| Compound | Symmetry | Functional | Remark | E_form [eV per atom] |
|---|---|---|---|---|
| C5 Si4 Ti1 | #160 | SevenNet-l3i5 (machine-learned potential) | - | -0.20 |
| ZnAl2P2I2 | R3m | r2SCAN | doubtful: it includes the strain energy of another functional's geometry | -0.29 |